Calculated properties

According to PET-MAD corrected by r2SCAN, by classical dynamics, triclinic Li4TeO5 (P-1, No. 2) has an activation energy for Li diffusion with 2% Li vacancies from MD with a DFT-corrected potential of 0.42 eV.